Computed values

At the transition-state theory on rev-vdW-DF2//r²SCAN+rVV10 (no better than guessing on published processes) level, the initial uptake of MoCl5 after the inhibitor C6H6 (100 Pa; a full layer wherever it stays) on clean W(110) vs. a-Si3N4 bearing 4.3 NH2/nm² and 4.3 NH/nm² (p_precursor = 10 Pa) (remark: this method missed its lab check on sticking probabilities; first steps on ideal surfaces, not a film's selectivity; one patch of a glass that a learned potential made; the slab has a lower form; this approach missed its lab check on selectivity; uptake on Si3N4 may be too high; uptake on W(110) is rough) shows a base-10 logarithm of the uptake rate on W(110) relative to Si3N4 at 250 °C of -4.7 and a base-10 logarithm of the uptake rate on W(110) relative to Si3N4 at 400 °C of -4.5.